crystal, symmetry, system, functional, result
tetragonal Lu2O2Te, "I4/mmm, No. 139", temperature: 300, "Boltzmann equation in PET-MAD, on a structure that the potential relaxed and DFT didn't", "relative coherence contribution to the lattice thermal conductivity at 300 K (BTE, machine-learned potential) 1 %; Γ_4ph/Γ_total of heat-carrying modes (300 K, BTE, ML potential) 8 %; phonon MFP at 50% of cumulative κ_L at 300 K from the Boltzmann transport equation with an MLIP 17.7 nm"
CaMgHgP2, P3m1, "temperature: 300, grain: 50", "Boltzmann equation in PET-MAD, on a structure that the potential relaxed and DFT didn't", "relative coherence contribution to the lattice thermal conductivity at 300 K (BTE, machine-learned potential) 5 %; Γ_4ph/Γ_total of heat-carrying modes (300 K, BTE, ML potential) 9 %; phonon MFP at 50% of cumulative κ_L at 300 K from the Boltzmann transport equation with an MLIP 27.8 nm; orientationally averaged lattice thermal conductivity κ_lat with grain-boundary scattering (d = 50 nm, T = 300 K, ML potential, BTE) 1.37 W/m-K"
delafossite CuCoO2, R-3m, "temperature: 300, grain: 20", "Boltzmann equation in PET-MAD, on a structure that the potential relaxed and DFT didn't", "relative coherence contribution to the lattice thermal conductivity at 300 K (BTE, machine-learned potential) 0.0 %; Γ_4ph/Γ_total of heat-carrying modes (300 K, BTE, ML potential) 11 %; phonon MFP at 50% of cumulative κ_L at 300 K from the Boltzmann transport equation with an MLIP 135.0 nm; orientationally averaged lattice thermal conductivity κ_lat with grain-boundary scattering (d = 20 nm, T = 300 K, ML potential, BTE) 18.45 W/m-K"
orthorhombic Al2GeAs2, "Imm2, No. 44", "temperature: 300, grain: 50", "Boltzmann equation in PET-MAD, on a structure that the potential relaxed and DFT didn't", "relative coherence contribution to the lattice thermal conductivity at 300 K (BTE, machine-learned potential) 1 %; Γ_4ph/Γ_total of heat-carrying modes (300 K, BTE, ML potential) 11 %; phonon MFP at 50% of cumulative κ_L at 300 K from the Boltzmann transport equation with an MLIP 289.1 nm; orientationally averaged lattice thermal conductivity κ_lat with grain-boundary scattering (d = 50 nm, T = 300 K, ML potential, BTE) 9.42 W/m-K"
orthorhombic Li4Sr2CuN3, "Cmmm, No. 65", temperature: 300, "Boltzmann equation in PET-MAD, on a structure that the potential relaxed and DFT didn't", "relative coherence contribution to the lattice thermal conductivity at 300 K (BTE, machine-learned potential) 2 %; Γ_4ph/Γ_total of heat-carrying modes (300 K, BTE, ML potential) 7 %; phonon MFP at 50% of cumulative κ_L at 300 K from the Boltzmann transport equation with an MLIP 21.6 nm"
monoclinic NaCuO2, "C2/m, No. 12", temperature: 300, "Boltzmann equation in PET-MAD, on a structure that the potential relaxed and DFT didn't", "relative coherence contribution to the lattice thermal conductivity at 300 K (BTE, machine-learned potential) 2 %; Γ_4ph/Γ_total of heat-carrying modes (300 K, BTE, ML potential) 14 %; phonon MFP at 50% of cumulative κ_L at 300 K from the Boltzmann transport equation with an MLIP 25.8 nm"
tetragonal BePdF4, "I-4, No. 82", temperature: 300, "Boltzmann equation in PET-MAD, on a structure that the potential relaxed and DFT didn't", "relative coherence contribution to the lattice thermal conductivity at 300 K (BTE, machine-learned potential) 2 %; Γ_4ph/Γ_total of heat-carrying modes (300 K, BTE, ML potential) 8 %; phonon MFP at 50% of cumulative κ_L at 300 K from the Boltzmann transport equation with an MLIP 28.6 nm"
orthorhombic Rb2SnP2, "Ibam, No. 72", temperature: 300, "Boltzmann equation in PET-MAD, on a structure that the potential relaxed and DFT didn't", "relative coherence contribution to the lattice thermal conductivity at 300 K (BTE, machine-learned potential) 13 %; Γ_4ph/Γ_total of heat-carrying modes (300 K, BTE, ML potential) 17 %; phonon MFP at 50% of cumulative κ_L at 300 K from the Boltzmann transport equation with an MLIP 6.0 nm"